First-principles data

Compound; System; Functional; Remark; log₁₀(D / cm² s⁻¹) in charge state +2 at 100 °C; log₁₀(D / cm² s⁻¹) in charge state +2 at 200 °C; log₁₀(D / cm² s⁻¹) in charge state +2 at 300 °C; log₁₀(D / cm² s⁻¹) in charge state +2 at 400 °C
missing oxygen atom in a low-density amorphous InGaZnO4 network of 5.53 g/cm³; 168-atom sample no. 7; HSE06 (relaxed in HSE06) + transition-state theory with r2SCAN prefactors; "a learned potential made the glass; not checked against measurements"; -23.6; -18.7; -15.6; -13.4